Simulation summary

Within r2SCAN, AuCu I (+1.6% uniaxial strain along [110]) is found to have a mean transverse strain of -0.762 %.
Within PBEsol, Eu2Zn7Al (P-4m2) (+2% uniaxial strain along [110]) is found to have a mean transverse strain of -0.630 %.
ZnS (zinc sulfide) (P6$_3$mc) (+2.4% uniaxial strain along [11-20]) was studied in r2SCAN, where its mean transverse strain equals -0.711 %.
Within r2SCAN, Hf2PdNi3Al2 (P3m1) (-0.5% uniaxial strain along [11-20]) is found to have a mean transverse strain of 0.164 %.
the Mo-Fe-Ir compound MoFeIr$_2$ (P4/mmm) (-1.2% uniaxial strain along [001]) was studied in r2SCAN, where its mean transverse strain equals 0.354 %.
Within HSE06, RbCdCl$_2$Br (P4/mmm) (+2% uniaxial strain along [001]) is found to have a mean transverse strain of -0.436 %.
Within PBEsol, ScCr$_2$AlO$_6$ (scandium chromium aluminum oxide) (R3) (+1.6% uniaxial strain along [0001]) is found to have a mean transverse strain of -0.457 %.
Within r2SCAN, SrFeBi2O6 (R3) (+3% uniaxial strain along [0001]) is found to have a mean transverse strain of -0.816 %.
Within r2SCAN, PbSn2S3 (P-3m1) (-1.5% uniaxial strain along [1-100]) is found to have a mean transverse strain of 0.460 %.
Within r2SCAN, Be$_3$CdHg$_3$S$_7$ (beryllium cadmium mercury sulfide) (R3m) (-1% uniaxial strain along [0001]) is found to have a mean transverse strain of 0.391 %.
Within HSE06, BaSn$_2$Te$_3$ (barium tin telluride) (P$\bar{3}$m1) (-1.2% uniaxial strain along [0001]) is found to have a mean transverse strain of 0.439 %.
In$_6$AlSb$_7$ (indium aluminum antimonide) (R3m) (-1.5% uniaxial strain along [1-100]) was studied in r2SCAN, where its mean transverse strain equals 0.406 %.
Within HSE06, Föppl-structure LiO (-1.5% uniaxial strain along [1-100]) is found to have a mean transverse strain of 0.320 %.
Within HSE06, K$_2$HgSiTe$_4$ (I$\bar{4}$2m) (-0.75% uniaxial strain along [001]) is found to have a mean transverse strain of 0.133 %.
Within r2SCAN, the Zr-Pd-Cu compound Zr$_2$PdCu (P4/mmm) (-1% uniaxial strain along [110]) is found to have a mean transverse strain of 0.432 %.
ScSbS (P4/nmm) (+3% uniaxial strain along [001]) was studied in r2SCAN, where its mean transverse strain equals -0.409 %.
Within r2SCAN, W$_3$Ti$_2$Si$_2$C$_7$ (R3m) (+1% uniaxial strain along [0001]) is found to have a mean transverse strain of -0.322 %.
Within r2SCAN, Co5Ga4Al (P4/mmm) (+1.5% uniaxial strain along [110]) is found to have a mean transverse strain of -0.380 %.
Within r2SCAN, Mo$_3$Co$_2$NiSi$_3$ (molybdenum cobalt nickel silicide) (P3m1) (-1% uniaxial strain along [1-100]) is found to have a mean transverse strain of 0.419 %.
Within r2SCAN, Hf4C2AsS (P-6m2) (+0.5% uniaxial strain along [0001]) is found to have a mean transverse strain of -0.144 %.
the Ta-Hg compound Ta$_8$Hg (I4/mmm) (+2.4% uniaxial strain along [110]) was studied in r2SCAN, where its mean transverse strain equals -0.759 %.
Within HSE06+D3, kawazulite (Bi$_2$Te$_2$Se) (+1.5% uniaxial strain along [1-100]) is found to have a mean transverse strain of -0.541 %.
Within r2SCAN, the Sc-Pd-Sn compound ScPdSn (P$\bar{6}$2m) (+1% uniaxial strain along [0001]) is found to have a mean transverse strain of -0.335 %.
Pd10Au2SeS (I4/mmm) (+1% uniaxial strain along [001]) was studied in r2SCAN, where its mean transverse strain equals -0.369 %.